Simulation summary

Crystal & Space group & Functional & Bulk-to-shear modulus ratio & Longitudinal wave speed cL [km s⁻¹] & Speed of sound (transverse waves) [km s⁻¹] & Average acoustic velocity [km s⁻¹] & Debye characteristic temperature [K] & Minimum phonon thermal conductivity [W/(m K)] \\
\hline
C6H6BBrO2 & P-1 & r2SCAN+rVV10 & 1.96 & 3.21 & 1.77 & 1.97 & 265 & 0.77 \\
tetragonal BiInNi2Ti2 & I-42d, no. 122 & r²SCAN & 1.95 & 5.01 & 2.77 & 3.08 & 351 & 0.86 \\